DFT results

With ωB97M-V//ωB97X-D3(BJ), we obtain for the gas-phase ligand exchange Ir(acac)(cod) + BCl3 → Ir(cod)Cl + BCl2OC(CH3)(CHC(CH3)(O)) (acac: acetylacetonate, cod: 1,5-cyclooctadiene) (remark: not checked against measurements) a singlet TS enthalpy at 298 K with respect to the isolated reactants (step 2 of 2) of -38.1 kJ/mol.